DFT results

| Crystal | Symmetry | System | lab value | Method | Result |
|---|---|---|---|---|---|
| TaVGe | P3m1 | - | - | DFT-r2SCAN | electronic DOS in a window of about ±0.2 eV centered on the Fermi energy 0.557 states/eV per atom; mean Fermi velocity ⟨v_F⟩ 3.286 10⁵ m/s; direction-averaged Drude plasma frequency 3.477 eV; ab-plane unscreened plasma frequency 3.518 eV; direction-averaged ρλ 16.35 10⁻¹⁶ Ω m²; ab-plane ρ × λ 15.46 10⁻¹⁶ Ω m² |
| B₂NP | I-42d | +0.5% biaxial strain in the (110) plane | - | PBEsol on HSE06 bands with spin–orbit coupling | direction-averaged μ_e at 300 K 673.7 cm²/Vs; average electron mobility μ_e parallel to the strain plane at 300 K 587.5 cm²/Vs; μ_e at 300 K (⊥ strained plane) 846.2 cm²/Vs; average hole drift mobility in the plane of strain at 300 K 96.27 cm²/Vs; hole mobility perpendicular to the strained plane at 300 K 114.5 cm²/Vs |
| alpha-LiAlO2 | R-3m | - | density 3.4 g/cm³ (α, theoretical density), a = 2.799, c = 14.18 Å (α) | DFT-PBEsol | crystallographic density D_x 3.399 g/cc; ⟨d_NN⟩ 1.962 Å; a-axis lattice constant 2.804 Å; unit-cell edge length c 14.19 Å; average distance from the Al site to its 6 nearest neighbors 1.916 Å |
| Ca₄Se₃O | Pm-3m | - | - | DFT-PBEsol | crystallographic density D_x 3.735 g/cc; ⟨d_NN⟩ 2.842 Å; a-axis lattice constant 5.685 Å; average bond length from O to its 6 closest atoms 2.842 Å; average bond length from Se to its 6 closest atoms 2.842 Å |